Formula	Symmetry	System	Method	Remark	Formation enthalpy [eV]
PtNiSb4	P2/m	neutral platinum on the antimony site (PtSb) (next to 2 Ni, 1 Pt and 1 Sb), pure-element reservoirs, 24-atom supercell	AM05	doubtful: it includes the strain energy of another functional's geometry	1.5
Ti2C	P-3m1	neutral C interstitial, 27-atom cell, Ti-rich	PBEsol	-	0.1
ordered Hf0.25Zr0.75	Pmm2	neutral hafnium on the zirconium site (HfZr) (site 2 of 3), 32-atom supercell, Zr-rich conditions	HSE06	doubtful: it includes the strain energy of another functional's geometry	0.0
Ga2GeBi	I-42d	neutral germanium vacancy (VGe), pure-element reservoirs, 32-atom supercell	LDA	doubtful: it includes the strain energy of another functional's geometry	2.1
Li2AgBiCl6	R3	neutral lithium interstitial (Li_i), pure-element reservoirs, 30-atom supercell	HSE06	-	-1.0
KMnF2Cl2	C2/m	neutral fluorine vacancy (VF), pure-element reservoirs, 24-atom supercell	HSE06	not the ground state; doubtful: it includes the strain energy of another functional's geometry	2.8
Ti2Si3C5	Imm2	neutral C vacancy (next to 4 Si), 50-atom cell, from the pure elements	LDA	doubtful: it includes the strain energy of another functional's geometry	2.1
RuRhTe4	P21/c	neutral rhodium on the ruthenium site (RhRu), pure-element reservoirs, 24-atom supercell	HSE06	doubtful: it includes the strain energy of another functional's geometry	0.0
FePd5Sb	P4/mmm	neutral antimony vacancy (VSb), pure-element reservoirs, 28-atom supercell	AM05	doubtful: it includes the strain energy of another functional's geometry	3.6
Pd2Au3In3	P31m	neutral Au-on-Pd antisite, 24-atom cell, from the pure elements	HSE06	doubtful: it includes the strain energy of another functional's geometry	1.3
SrBeAsH	P4/nmm	neutral beryllium vacancy (VBe), pure-element reservoirs, 32-atom supercell	r2SCAN+rVV10	doubtful: it includes the strain energy of another functional's geometry	1.8
AgInGeO4	I-4	neutral silver on the germanium site (AgGe), pure-element reservoirs, 28-atom supercell	PBEsol	-	6.9
Nb3Zn	Pm-3n	neutral carbon interstitial (C_i), 32-atom supercell, Zn-rich conditions	SOGGA	doubtful: it includes the strain energy of another functional's geometry	0.4
Cs2BrClF2	I4mm	neutral chlorine on the bromine site (ClBr), pure-element reservoirs, 30-atom supercell	PBEsol	-	0.1
Ag3In2GaSe6	C2	neutral selenium vacancy (VSe) (site 3 of 6), pure-element reservoirs, 24-atom supercell	r2SCAN	-	2.4
TiCu2Ge	P4/mmm	neutral boron interstitial (B_i), pure-element reservoirs, 32-atom supercell	HSE06	doubtful: it includes the strain energy of another functional's geometry	0.9